DFT results

Formula & Space group & System & Method & Remark & Result \\
\hline
CoPt4 & I4/m & - & MEAM (force field) & without LO-TO splitting & top zone-centre optical mode 180 cm⁻¹ \\
IrNiSe4 & C2/m & sheet, 2 layers & r²SCAN+rVV10 & - & vacuum work function 5.55 eV \\
TlCO2H & Pnna & (001) surface, 5.8 Å film & DFT-r2SCAN & - & calculated minimum direct band gap 3.129 eV \\
hexagonal ScGaAlN$_3$ & P6$_3$mc & phosphorus atom occupying a nitrogen lattice site (next to 3 Al and 1 Sc), 1 in 18 & DFT (LDA) & doubtful: it includes the strain energy of another functional's geometry & substitution energy E$_{sub}$ 2.26 eV \\
rhombohedral NaTmS$_2$ & R$\bar{3}$m & - & DFT-r2SCAN & - & ΔE$_f$ -2.05 eV/atom \\
rhombohedral Sc$_6$MnZnN$_2$ & R32 & - & DFT-HSE06 & doubtful: it includes the strain energy of another functional's geometry & Sc$_3$ZnN–Sc$_3$MnN mixing energy (R$\bar{3}$c endmembers as reference) 10.35 meV per atom \\
orthorhombic IrRuCo$_2$Ni$_4$Al$_8$ & Fmm2 & - & DFT-r2SCAN & doubtful: it includes the strain energy of another functional's geometry & RuCoNi$_2$Al$_4$–IrCoNi$_2$Al$_4$ mixing energy (Pmm2 endmembers as reference) -17.11 meV per atom \\
O8 S1 Se1 Te2 & Cm, no. 8 & - & DFT-PBEsol & - & median ħω of optical transitions 6.134 eV; TeSO$_4$–TeSeO$_4$ mixing energy (Ima2 endmembers as reference) -1.042 meV per atom \\
Sc4AsTe3 & I4/mmm & (100) surface, 14.2 Å film & DFT-r2SCAN & - & electronic DOS in a window of about ±0.2 eV centered on the Fermi energy 0.629 states/eV per atom \\
Y2PtTe & R-3m & - & DFT-HSE06 & - & electronic DOS in a window of about ±0.2 eV centered on the Fermi energy 0.465 states/eV per atom; average band velocity magnitude at E$_F$ 3.687 10⁵ m/s \\
CaYCuTe3 & P21/m & - & DFT-HSE06 & - & minimum distance between any two atoms 2.681 Å \\
monoclinic La$_2$Zn$_2$Al$_3$ & P2$_1$/m & neutral lanthanum-site vacancy (12-fold site), 28-atom cell, from the pure elements & DFT-HSE06 & doubtful: it includes the strain energy of another functional's geometry & E$_{form}$ 4.19 eV \\
cubic WAl & Fd$\bar{3}$m & - & PET-OMAD-S (machine-learned potential) & - & cell volume per atom 15.0 A^3/atom \\
monoclinic V$_{10}$Mo(0 0 1) slab & C2/m & 5.6 Å film & r²SCAN+SOC & - & electronic DOS in a window of about ±0.2 eV centered on the Fermi energy 1.303 states/eV per atom \\
monoclinic Fe$_5$W$_3$B$_8$ & C2 & - & DFT-PBEsol & - & cell volume per atom 8.9 A^3/atom \\
CrFeAs & P-62m & W substituting for Cr, 1 in 9 & DFT-PBEsol & not the ground state & substitution energy E$_{sub}$ 0.25 eV \\
tetragonal Nb$_{14}$WMn & P4/mmm & neutral manganese on the niobium site (site 4 of 5), 32-atom cell, from the pure elements & DFT-r2SCAN & - & E$_{form}$ 0.50 eV \\
monoclinic VW$_3$Co$_4$Ge$_4$ & Pm & - & MACE-MPA-0 (machine-learned potential) & - & isotropic aggregate V$_S$ 2.427 km/s; elastic Debye temperature θ$_D$ 344.5 K \\
rhombohedral Hf$_2$Zr$_2$C$_3$O & R$\bar{3}$m & - & DFT-r2SCAN & - & a 3.295 Å; c 32.13 Å \\
D022 NbPd$_3$ & - & platinum atom occupying a palladium lattice site (site 1 of 2), 1 in 27 & DFT-PBEsol & - & substitution energy E$_{sub}$ -0.35 eV \\
CoSb2-type rhodium diphosphide(1 0 0) slab & - & 5.3 Å film & DFT-r2SCAN & - & vacuum work function 5.11 eV \\
Ba3W2O9 & R-3c & Lu substituting for Ba, 1 in 6 & DFT-PBEsol & - & calculated largest gap near E$_F$ 3.350 eV; calculated electronic gap between occupied and empty levels 0.046 eV \\
MgZnS2 & P-4m2 & Cu substituting for Mg, 1 in 8 & DFT-r2SCAN & - & a 3.871 Å; c 5.550 Å; average distance from the impurity site to the 4 nearest atoms 2.308 Å; per-atom volume change ΔV/V$_0$ -1.442 % \\
dolomite-type CaCoC$_2$O$_6$ & - & neutral calcium on the cobalt site, 40-atom cell & DFT-r2SCAN & - & average outward displacement of the defect's nearest neighbors 0.156 Å; maximum displacement of a host atom from its unrelaxed position 0.179 Å \\